Relaxed structures from a DFT study of C substituting for Si at the coincidence interface of C54 TiSi2(001) with bcc Ta(110)

They can include metastable forms and reference structures, such as a clean host or a free molecule. Learned potentials proposed many of the starting structures, and made any amorphous part.

A slab (CSi71Ta60Ti36), relaxed in r2SCAN with the first 33 atoms held:
168
Lattice="7.1153 4.1324 0 -7.2 12.3972 0 0 0 33.49" pbc="T T F"
Ta 2.035 4.507 12.971
Ta -0.79 9.544 13.303
Ta -2.353 11.867 13.297
Ta -1.022 14.981 13.343
Ta 0.564 1.54 13.354
Ta 3.406 1.986 13.377
Ta -0.773 4.052 13.422
Ta 4.842 4.965 13.412
Ta -2.115 6.433 13.356
Ta 0.659 7.025 13.376
Ta 3.507 7.469 13.354
Ta -3.633 8.828 13.431
Ta 0.491 12.584 13.43
Ta 2.095 10.055 13.56
Ta -5.242 11.346 13.56
Si 4.44 3.232 15.46
Si -0.367 5.791 15.47
Si -2.848 10.268 15.456
Si -0.292 11.151 15.455
Si 2.057 1.671 15.593
Ti 2.036 4.512 15.587
Si -3.042 7.256 15.608
Si 2.013 7.353 15.588
Si -0.079 14.169 15.589
Si -0.278 2.968 15.663
Ti 6.833 4.409 15.73
Si 4.355 6.055 15.655
Ti -0.439 8.493 15.702
Ti 4.353 8.743 15.731
Ti -2.695 12.928 15.699
Ti 1.993 12.774 15.815
Si 1.973 9.988 16.05
Si -5.097 11.433 16.051
C 0.561 12.495 6.22
Ta -5.701 10.229 6.444
Ta -0.282 10.624 6.445
Ta 1.297 3.009 6.504
Ta 4.138 3.534 6.487
Ta 6.957 4.174 6.5
Ta -0.087 5.453 6.513
Ta 2.758 6.025 6.51
Ta 5.584 6.594 6.518
Ta -1.573 7.887 6.511
Ta 1.362 8.401 6.521
Ta 4.176 9.083 6.49
Ta -2.991 10.428 6.513
Ta 2.552 11.59 6.548
Ta -4.436 12.963 6.503
Ta -1.428 13.403 6.538
Ta 0.614 1.49 8.736
Ta -0.824 3.966 8.728
Ta 2.034 4.503 8.705
Ta 4.881 5.051 8.709
Ta -2.277 6.439 8.726
Ta 0.595 6.977 8.743
Ta 3.458 7.561 8.725
Ta 1.984 10.006 8.748
Ta -2.277 11.922 8.738
Ta 0.561 12.499 8.679
Ta -3.706 14.41 8.697
Ta -0.865 14.995 8.722
Ta -3.725 8.928 8.763
Ta -0.876 9.396 8.806
Ta -5.119 11.454 8.818
Ta 1.279 2.926 11.006
Ta 4.168 3.52 11.012
Ta 7.001 4.081 11.042
Ta -0.1 5.484 11.028
Ta 2.788 6.088 10.999
Ta -1.549 7.935 11.045
Ta 4.176 9.073 11.049
Ta -1.573 13.457 11.017
Ta 5.59 6.576 11.055
Ta 1.327 8.557 11.071
Ta -3.013 10.414 11.061
Ta -0.125 10.999 11.053
Ta 2.677 11.535 11.094
Ta -4.45 12.865 11.07
Ta 1.27 14.011 11.1
Si 3.286 3.852 17.744
Si 0.792 5.183 17.742
Ti 0.881 2.436 17.826
Si -1.465 3.819 17.814
Si 5.543 5.213 17.808
Ti -1.559 6.553 17.763
Ti 3.197 6.596 17.832
Si 0.838 7.957 17.823
Si -1.626 9.284 17.81
Si -1.507 12.124 17.8
Si -3.969 13.466 17.817
Ti -1.569 14.866 17.755
Si -3.9 7.967 17.905
Si -6.335 12.126 17.941
Si 0.766 13.447 17.896
Si 3.2 9.299 17.952
Ti -3.857 10.692 17.951
Ti 0.725 10.722 17.954
Si 5.647 3.849 19.945
Si -1.497 7.951 19.949
Si -1.614 13.469 19.939
Si 0.828 1.088 19.995
Ti 3.233 2.47 19.965
Si 0.895 3.865 19.951
Si -1.585 5.174 19.958
Si 3.172 5.17 19.956
Ti 0.837 6.559 19.969
Ti 5.584 6.585 19.975
Si 3.245 7.952 20.025
Si -3.967 9.304 20.033
Si 0.783 9.278 20.014
Ti -1.559 10.704 19.977
Ti 3.192 10.704 20.024
Si -3.912 12.138 19.993
Si 0.837 12.114 20.027
Ti 0.807 14.846 20.006
Si -0.299 1.799 22.087
Si 2.013 3.167 22.118
Ti -0.34 4.524 22.108
Ti 4.43 4.524 22.095
Si -2.675 5.891 22.144
Si 2.071 5.907 22.141
Si -0.383 7.232 22.142
Ti -2.733 8.621 22.108
Ti 2.01 8.633 22.139
Si -5.098 10.044 22.114
Si -2.78 11.389 22.113
Si 1.949 11.388 22.103
Ti -5.15 12.787 22.096
Ti -0.402 12.776 22.109
Si -2.746 14.16 22.106
Si -0.447 15.498 22.089
Si 4.371 7.253 22.153
Si -0.359 10.022 22.157
Si 2.109 1.763 24.232
Si -0.288 3.133 24.237
Si 4.39 3.103 24.219
Ti 6.807 4.502 24.175
Si -2.961 7.271 24.217
Si -2.839 10.009 24.203
Si 2.026 10.085 24.231
Si -5.178 11.421 24.229
Si -0.349 11.416 24.245
Ti 1.971 12.799 24.232
Si -0.283 5.873 24.256
Si 4.476 5.879 24.261
Si 2.002 7.258 24.291
Ti -0.321 8.636 24.309
Ti -2.732 12.767 24.27
Si -0.333 14.144 24.265
Ti 2.039 4.549 24.369
Ti 4.351 8.625 24.365
Si -1.84 6.462 26.044
Si -1.538 10.163 26.13
Si -1.434 3.405 26.332
Si 2.334 8.827 26.295
Si -6.361 12.018 26.322
Si -4.012 13.503 26.309
Ti -1.572 14.758 26.327
Ti 0.876 2.322 26.387
Si 3.397 3.67 26.422
Si 5.72 4.98 26.442
Ti 3.304 6.449 26.406
Ti 0.6 6.887 26.391
Ti -3.985 10.794 26.355
Ti 0.843 10.874 26.377
Si 0.796 13.548 26.466
Si -4.15 8.253 26.598
Si 1.466 4.68 27.132

A slab (CSi71Ta60Ti36), relaxed in r2SCAN with the first 33 atoms held:
168
Lattice="7.1153 4.1324 0 -7.2 12.3972 0 0 0 33.49" pbc="T T F"
Ta 2.035 4.507 12.971
Ta -0.79 9.544 13.303
Ta -2.353 11.867 13.297
Ta -1.022 14.981 13.343
Ta 0.564 1.54 13.354
Ta 3.406 1.986 13.377
Ta -0.773 4.052 13.422
Ta 4.842 4.965 13.412
Ta -2.115 6.433 13.356
Ta 0.659 7.025 13.376
Ta 3.507 7.469 13.354
Ta -3.633 8.828 13.431
Ta 0.491 12.584 13.43
Ta 2.095 10.055 13.56
Ta -5.242 11.346 13.56
Si 4.44 3.232 15.46
Si -0.367 5.791 15.47
Si -2.848 10.268 15.456
Si -0.292 11.151 15.455
Si 2.057 1.671 15.593
Ti 2.036 4.512 15.587
Si -3.042 7.256 15.608
Si 2.013 7.353 15.588
Si -0.079 14.169 15.589
Si -0.278 2.968 15.663
Ti 6.833 4.409 15.73
Si 4.355 6.055 15.655
Ti -0.439 8.493 15.702
Ti 4.353 8.743 15.731
Ti -2.695 12.928 15.699
Ti 1.993 12.774 15.815
Si 1.973 9.988 16.05
Si -5.097 11.433 16.051
Ta 1.314 2.972 6.508
Ta 4.163 3.528 6.511
Ta -0.099 5.486 6.513
Ta 2.75 6.041 6.508
Ta 5.589 6.573 6.518
Ta -1.557 7.955 6.532
Ta 1.311 8.522 6.531
Ta 4.16 9.089 6.517
Ta -2.995 10.424 6.543
Ta -0.142 10.984 6.543
Ta 2.704 11.539 6.54
Ta -4.448 12.886 6.529
Ta -1.58 13.453 6.53
Ta 1.275 14.001 6.538
Ta -0.181 16.454 6.515
Ta 0.605 1.456 8.72
Ta -0.818 3.963 8.709
Ta 2.032 4.507 8.686
Ta 4.882 5.051 8.707
Ta -2.239 6.445 8.746
Ta 0.606 7.007 8.72
Ta 3.459 7.557 8.721
Ta -0.834 9.474 8.749
Ta -2.303 11.934 8.747
Ta -3.742 14.402 8.718
Ta -0.898 14.964 8.743
Ta -3.698 8.911 8.771
Ta 2.022 10.036 8.767
Ta -5.159 11.373 8.764
Ta 0.561 12.497 8.77
Ta 1.278 2.922 10.995
Ta 4.162 3.523 11.012
Ta 6.998 4.079 11.043
Ta -0.098 5.489 11.016
Ta 2.787 6.09 10.993
Ta 5.59 6.575 11.048
Ta -1.533 7.944 11.042
Ta 4.182 9.069 11.049
Ta -1.605 13.463 11.036
Ta 1.332 8.558 11.07
Ta -3.012 10.414 11.061
Ta -0.126 10.994 11.063
Ta 2.705 11.528 11.111
Ta -4.469 12.851 11.069
Ta 1.272 14.013 11.108
Si 3.286 3.85 17.734
Si 0.791 5.184 17.739
Ti 0.884 2.43 17.823
Si -1.466 3.818 17.805
Si 5.547 5.214 17.798
Ti -1.559 6.557 17.759
Ti 3.197 6.601 17.826
Si 0.841 7.959 17.822
Si -1.63 9.286 17.818
Si -1.506 12.119 17.807
Si -3.966 13.456 17.817
Ti -1.568 14.863 17.751
Si -3.899 7.97 17.91
Si -6.333 12.121 17.942
Si 0.764 13.44 17.899
Si 3.2 9.306 17.953
Ti -3.86 10.688 17.959
Ti 0.726 10.719 17.964
Ti 3.242 2.473 19.946
Si 5.658 3.849 19.928
Si 0.899 3.859 19.93
Si -1.596 5.179 19.944
Si 3.178 5.174 19.932
Si -1.602 13.465 19.939
Si 0.846 1.085 19.997
Ti 0.825 6.559 19.968
Ti 5.587 6.584 19.956
Si -1.511 7.952 19.96
Si 3.229 7.952 20.021
Si 0.777 9.272 20.031
Ti -1.557 10.701 19.993
Ti 3.183 10.705 20.033
Si -3.908 12.138 20.006
Si 0.84 12.112 20.042
Ti 0.817 14.843 20.009
Si -3.966 9.3 20.051
Si -0.286 1.817 22.07
Si 2.018 3.158 22.095
Ti -0.343 4.517 22.061
Ti 4.438 4.528 22.059
Si -2.67 5.886 22.138
Si 2.066 5.885 22.105
Si 4.366 7.253 22.12
Ti -2.745 8.612 22.14
Si -5.093 10.047 22.133
Si -2.785 11.384 22.119
Si 1.933 11.364 22.13
Ti -5.138 12.802 22.123
Ti -0.393 12.78 22.122
Si -2.738 14.18 22.072
Si -0.432 15.525 22.074
Si -0.403 7.242 22.156
Ti 2.002 8.618 22.161
Si -0.354 9.984 22.181
Si 4.484 3.129 24.193
Si -0.369 3.16 24.228
Ti 6.854 4.536 24.168
Si -0.27 5.804 24.183
Si 4.552 5.875 24.202
Si -3.002 7.226 24.239
Ti -2.758 12.816 24.23
Ti 1.973 12.777 24.246
Si -0.294 14.208 24.225
Si 2.117 1.821 24.273
Ti 2.097 4.539 24.313
Si 1.995 7.176 24.302
Ti 4.285 8.62 24.347
Si -2.79 10.038 24.262
Si 1.991 10.045 24.294
Si -5.183 11.425 24.281
Si -0.422 11.388 24.261
Ti -0.353 8.586 24.451
Si -1.755 6.537 26.036
Ti 0.973 2.843 26.349
Si -1.294 4.062 26.337
Si 2.016 8.538 26.323
Ti -1.446 14.852 26.348
Si 3.579 3.662 26.394
Si 5.837 5.203 26.422
Ti 0.742 6.113 26.437
Ti 3.471 6.427 26.35
Si -1.713 9.695 26.405
Ti -3.982 10.823 26.398
Ti 0.759 10.76 26.412
Si -1.49 12.183 26.371
Si -6.284 12.391 26.427
Si -3.956 13.544 26.409
Si 0.806 13.46 26.422
Si -4.181 8.157 26.625
C 2.137 4.706 26.656

A slab (CSi71Ta60Ti36), relaxed in r2SCAN with the first 33 atoms held:
168
Lattice="7.1153 4.1324 0 -7.2 12.3972 0 0 0 33.49" pbc="T T F"
Ta 2.035 4.507 12.971
Ta -0.79 9.544 13.303
Ta -2.353 11.867 13.297
Ta -1.022 14.981 13.343
Ta 0.564 1.54 13.354
Ta 3.406 1.986 13.377
Ta -0.773 4.052 13.422
Ta 4.842 4.965 13.412
Ta -2.115 6.433 13.356
Ta 0.659 7.025 13.376
Ta 3.507 7.469 13.354
Ta -3.633 8.828 13.431
Ta 0.491 12.584 13.43
Ta 2.095 10.055 13.56
Ta -5.242 11.346 13.56
Si 4.44 3.232 15.46
Si -0.367 5.791 15.47
Si -2.848 10.268 15.456
Si -0.292 11.151 15.455
Si 2.057 1.671 15.593
Ti 2.036 4.512 15.587
Si -3.042 7.256 15.608
Si 2.013 7.353 15.588
Si -0.079 14.169 15.589
Si -0.278 2.968 15.663
Ti 6.833 4.409 15.73
Si 4.355 6.055 15.655
Ti -0.439 8.493 15.702
Ti 4.353 8.743 15.731
Ti -2.695 12.928 15.699
Ti 1.993 12.774 15.815
Si 1.973 9.988 16.05
Si -5.097 11.433 16.051
Ta 1.314 2.972 6.508
Ta 4.163 3.527 6.512
Ta -0.099 5.486 6.513
Ta 2.75 6.041 6.508
Ta 5.59 6.573 6.518
Ta -1.557 7.955 6.532
Ta 1.311 8.522 6.531
Ta 4.16 9.088 6.517
Ta -2.995 10.424 6.543
Ta -0.142 10.984 6.543
Ta 2.704 11.54 6.54
Ta -4.448 12.887 6.529
Ta -1.579 13.453 6.53
Ta 1.275 14.002 6.538
Ta -0.18 16.454 6.515
Ta 0.605 1.456 8.72
Ta -0.818 3.963 8.71
Ta 2.032 4.506 8.686
Ta 4.882 5.051 8.708
Ta -2.239 6.445 8.747
Ta 0.606 7.007 8.72
Ta 3.459 7.557 8.721
Ta -0.834 9.474 8.749
Ta -2.303 11.934 8.747
Ta -3.742 14.402 8.718
Ta -0.898 14.964 8.743
Ta -3.698 8.911 8.771
Ta 2.022 10.036 8.767
Ta -5.159 11.373 8.764
Ta 0.561 12.497 8.77
Ta 1.278 2.923 10.995
Ta 4.162 3.523 11.012
Ta 6.998 4.079 11.043
Ta -0.098 5.49 11.017
Ta 2.787 6.09 10.993
Ta 5.591 6.574 11.049
Ta -1.533 7.944 11.043
Ta 4.183 9.069 11.049
Ta -1.605 13.462 11.037
Ta 1.333 8.558 11.071
Ta -3.012 10.414 11.061
Ta -0.126 10.993 11.063
Ta 2.705 11.528 11.111
Ta -4.469 12.851 11.068
Ta 1.272 14.013 11.108
Si 3.284 3.847 17.739
Si 0.792 5.177 17.738
Ti 0.878 2.429 17.832
Si -1.468 3.818 17.813
Si 5.543 5.211 17.806
Ti -1.554 6.555 17.761
Ti 3.196 6.597 17.829
Si 0.838 7.961 17.812
Si -1.627 9.291 17.81
Si -1.503 12.128 17.8
Si -3.972 13.459 17.818
Ti -1.572 14.866 17.751
Si -3.897 7.975 17.907
Si 3.206 9.307 17.949
Ti 0.726 10.728 17.95
Si 0.765 13.451 17.898
Ti -3.856 10.695 17.959
Si -6.333 12.118 17.95
Si 5.643 3.844 19.94
Si 0.887 3.863 19.95
Si -1.576 5.172 19.949
Si 3.173 5.167 19.94
Ti 0.841 6.559 19.948
Si -1.502 7.955 19.943
Si -1.623 13.47 19.935
Si 0.832 1.078 20.011
Ti 3.228 2.467 19.959
Ti 5.588 6.58 19.972
Si 3.245 7.958 20.013
Si -3.967 9.305 20.048
Si 0.795 9.281 20
Ti -1.564 10.713 19.976
Ti 3.193 10.71 20.023
Si -3.912 12.135 20.02
Si 0.838 12.115 20.024
Ti 0.811 14.837 20.027
Si -0.308 1.783 22.101
Si 1.997 3.149 22.103
Ti -0.34 4.523 22.112
Ti 4.404 4.507 22.082
Si -2.667 5.902 22.126
Si 2.078 5.913 22.111
Si -0.375 7.24 22.11
Si 4.365 7.239 22.132
Ti -2.699 8.634 22.125
Ti 2.016 8.645 22.133
Si -0.331 10.04 22.097
Si -2.803 11.373 22.143
Si 1.97 11.434 22.116
Ti -5.162 12.765 22.136
Ti -0.401 12.79 22.098
Si -2.754 14.155 22.097
Si -0.452 15.511 22.086
Si -5.062 10.037 22.159
Si 2.03 1.783 24.246
Si -0.357 3.119 24.244
Si 4.33 3.115 24.206
Ti 6.788 4.48 24.207
Si -0.253 5.939 24.239
Si 4.458 5.868 24.249
Si -2.836 7.222 24.206
Ti -0.251 8.7 24.238
Si 2.09 10.112 24.211
Si -0.367 11.405 24.22
Si -0.402 14.177 24.211
Ti 2.009 4.547 24.314
Si 1.992 7.253 24.297
Ti 4.365 8.608 24.321
Si -2.634 9.965 24.335
Si -5.185 11.396 24.322
Ti -2.769 12.768 24.304
Ti 2.029 12.804 24.344
Si -1.804 6.168 26.06
Si 2.437 8.821 26.262
Ti 1.013 10.972 26.334
Si -1.397 11.975 26.345
Ti -1.718 14.749 26.296
Ti 0.782 2.353 26.408
Si -1.497 3.511 26.353
Si 3.221 3.702 26.445
Si 5.574 5.022 26.362
Ti 3.26 6.396 26.413
Ti 0.427 7.228 26.424
Ti -3.988 10.435 26.377
Si -4.164 13.482 26.351
Si -1.46 9.447 26.499
Si -6.412 12.075 26.451
C 2.087 12.766 26.506
Si 0.5 13.655 26.492
Si 1.215 4.804 26.951

A slab (CSi71Ta60Ti36), relaxed in r2SCAN with the first 33 atoms held:
168
Lattice="7.1153 4.1324 0 -7.2 12.3972 0 0 0 33.49" pbc="T T F"
Ta 2.035 4.507 12.971
Ta -0.79 9.544 13.303
Ta -2.353 11.867 13.297
Ta -1.022 14.981 13.343
Ta 0.564 1.54 13.354
Ta 3.406 1.986 13.377
Ta -0.773 4.052 13.422
Ta 4.842 4.965 13.412
Ta -2.115 6.433 13.356
Ta 0.659 7.025 13.376
Ta 3.507 7.469 13.354
Ta -3.633 8.828 13.431
Ta 0.491 12.584 13.43
Ta 2.095 10.055 13.56
Ta -5.242 11.346 13.56
Si 4.44 3.232 15.46
Si -0.367 5.791 15.47
Si -2.848 10.268 15.456
Si -0.292 11.151 15.455
Si 2.057 1.671 15.593
Ti 2.036 4.512 15.587
Si -3.042 7.256 15.608
Si 2.013 7.353 15.588
Si -0.079 14.169 15.589
Si -0.278 2.968 15.663
Ti 6.833 4.409 15.73
Si 4.355 6.055 15.655
Ti -0.439 8.493 15.702
Ti 4.353 8.743 15.731
Ti -2.695 12.928 15.699
Ti 1.993 12.774 15.815
Si 1.973 9.988 16.05
Si -5.097 11.433 16.051
C 2.032 4.507 6.155
Ta 1.183 2.639 6.42
Ta 2.882 6.375 6.42
Ta 4.018 3.581 6.499
Ta 0.046 5.433 6.501
Ta 5.59 6.574 6.488
Ta -1.562 7.967 6.514
Ta 1.272 8.639 6.516
Ta 4.164 9.145 6.495
Ta -2.991 10.409 6.546
Ta -0.147 10.999 6.546
Ta 2.697 11.571 6.54
Ta -4.41 12.77 6.514
Ta -1.575 13.441 6.511
Ta 1.281 13.971 6.539
Ta -0.185 16.398 6.493
Ta 2.033 4.507 8.595
Ta -0.791 3.948 8.698
Ta 4.855 5.066 8.695
Ta -2.2 6.452 8.723
Ta 0.645 7.036 8.694
Ta -3.781 14.374 8.691
Ta -0.937 14.958 8.719
Ta 0.563 1.38 8.777
Ta 3.502 7.634 8.779
Ta -3.692 8.91 8.79
Ta -0.829 9.474 8.756
Ta 2.036 10.066 8.789
Ta -5.174 11.343 8.786
Ta -2.309 11.934 8.754
Ta 0.554 12.498 8.788
Ta 1.283 2.93 10.986
Ta 4.134 3.524 10.991
Ta 6.98 4.067 11.046
Ta -0.07 5.489 10.995
Ta 2.783 6.083 10.985
Ta -1.523 7.941 11.043
Ta -1.615 13.465 11.036
Ta 5.591 6.575 11.052
Ta 1.338 8.56 11.072
Ta 4.2 9.08 11.051
Ta -3.014 10.411 11.069
Ta -0.124 10.996 11.07
Ta 2.708 11.534 11.122
Ta -4.474 12.849 11.07
Ta 1.268 14.007 11.119
Si 3.286 3.851 17.744
Si 0.792 5.183 17.743
Ti 0.882 2.436 17.826
Si -1.465 3.818 17.814
Si 5.543 5.213 17.808
Ti -1.559 6.553 17.763
Ti 3.197 6.596 17.831
Si 0.838 7.958 17.822
Si -1.626 9.284 17.812
Si -1.506 12.124 17.801
Si -3.968 13.466 17.817
Ti -1.569 14.866 17.755
Si -3.899 7.967 17.904
Si -6.334 12.126 17.941
Si 0.766 13.447 17.895
Si 3.201 9.299 17.952
Ti -3.857 10.691 17.951
Ti 0.725 10.722 17.954
Si 5.647 3.849 19.946
Si -1.497 7.951 19.949
Si -1.613 13.469 19.939
Si 0.828 1.088 19.995
Ti 3.233 2.47 19.964
Si 0.896 3.864 19.951
Si -1.585 5.174 19.958
Si 3.172 5.17 19.955
Ti 0.837 6.559 19.969
Ti 5.585 6.585 19.975
Si 3.246 7.952 20.025
Si -3.966 9.304 20.033
Si 0.783 9.279 20.014
Ti -1.559 10.704 19.977
Ti 3.192 10.704 20.024
Si -3.912 12.137 19.993
Si 0.837 12.114 20.026
Ti 0.807 14.846 20.007
Si -0.299 1.798 22.087
Si 2.014 3.167 22.118
Ti -0.339 4.524 22.108
Ti 4.43 4.524 22.095
Si -2.675 5.891 22.144
Si 2.071 5.907 22.141
Si -0.382 7.232 22.142
Ti -2.733 8.621 22.108
Ti 2.01 8.633 22.139
Si -5.098 10.044 22.114
Si -2.779 11.389 22.113
Si 1.949 11.388 22.102
Ti -5.15 12.787 22.096
Ti -0.402 12.776 22.108
Si -2.746 14.16 22.105
Si -0.447 15.498 22.089
Si 4.371 7.253 22.153
Si -0.359 10.021 22.157
Si 2.109 1.763 24.232
Si -0.287 3.133 24.236
Si 4.39 3.102 24.219
Ti 6.807 4.502 24.175
Si -2.961 7.272 24.217
Si -2.839 10.009 24.203
Si 2.026 10.085 24.231
Si -5.178 11.421 24.229
Si -0.349 11.416 24.245
Ti 1.971 12.799 24.232
Si -0.283 5.872 24.256
Si 4.476 5.879 24.261
Si 2.002 7.257 24.291
Ti -0.32 8.636 24.31
Ti -2.732 12.767 24.269
Si -0.332 14.144 24.265
Ti 2.039 4.549 24.369
Ti 4.351 8.625 24.366
Si -1.84 6.464 26.043
Si -1.537 10.162 26.13
Si -1.434 3.402 26.331
Si 2.335 8.826 26.295
Si -6.361 12.017 26.322
Si -4.011 13.502 26.309
Ti -1.572 14.758 26.327
Ti 0.876 2.321 26.387
Si 3.397 3.67 26.422
Si 5.721 4.978 26.443
Ti 3.304 6.449 26.406
Ti 0.601 6.887 26.391
Ti -3.985 10.794 26.355
Ti 0.844 10.874 26.377
Si 0.796 13.548 26.466
Si -4.15 8.253 26.598
Si 1.465 4.68 27.132
